Relaxed structures from a DFT study of the gas-phase abstraction RuH2(PF3)4 + CH3 → RuH(PF3)4 + CH4

They can include metastable forms and fragments. Learned potentials proposed many of the starting structures.

A free molecule (12 F, 2 H, 4 P and 1 Ru atoms, singlet), relaxed in ωB97X-D3(BJ):
19
pbc="F F F"
Ru 0.055 0.28 -0.256
F 3.286 0.299 0.239
P 2.171 0.087 -0.831
F 2.7 -1.239 -1.458
F 2.702 1.072 -1.907
F -2.077 2.457 -1.293
P -1.923 1.235 -0.349
F -2.55 1.861 0.936
F -3.161 0.418 -0.833
F 0.687 1.49 2.727
P 0.29 0.198 1.951
F 1.351 -0.767 2.571
F -0.93 -0.223 2.83
F 0.413 -2.982 -0.159
P -0.589 -1.832 -0.495
F -1.046 -2.337 -1.897
F -1.808 -2.351 0.334
H 0.512 1.847 -0.239
H -0.082 0.489 -1.869

A free molecule (12 F, 1 H, 4 P and 1 Ru atoms, doublet), relaxed in ωB97X-D3(BJ):
18
pbc="F F F"
Ru -0.348 -0.075 0.341
F -1.594 -2.567 -1.304
P -0.854 -2.207 0.02
F 0.247 -3.313 -0.036
F -1.824 -2.902 1.021
F -1.628 2.159 2.344
P -0.726 1.978 1.087
F 0.441 2.926 1.503
F -1.472 2.952 0.127
F 0.708 1.783 -2.09
P -0.021 0.443 -1.743
F -1.24 0.603 -2.701
F 0.837 -0.508 -2.641
F 2.672 -1.319 0.081
P 1.806 -0.272 0.849
F 2.227 -0.663 2.303
F 2.745 0.963 0.673
H -1.976 0.017 0.168

The reactants' complex (1 C, 12 F, 5 H, 4 P and 1 Ru atoms, doublet), relaxed in ωB97X-D3(BJ):
23
pbc="F F F"
Ru 0.002 0.078 0.626
F 3.241 -0.5 0.811
P 2.071 -0.035 -0.109
F 2.379 -0.94 -1.344
F 2.71 1.281 -0.629
F -1.921 2.657 0.53
P -1.924 1.126 0.789
F -2.755 1.126 2.109
F -3.066 0.732 -0.199
F -0.555 -0.048 3.841
P 0.212 -0.749 2.677
F 1.625 -0.781 3.336
F -0.21 -2.222 2.993
F 0.098 -3.075 -0.254
P -0.748 -1.766 -0.358
F -0.98 -1.778 -1.9
F -2.126 -2.36 0.077
H 0.562 1.473 1.264
H -0.085 0.893 -0.785
C 0.367 1.221 -3.362
H -0.698 1.437 -3.462
H 0.732 0.204 -3.521
H 1.068 2.024 -3.128
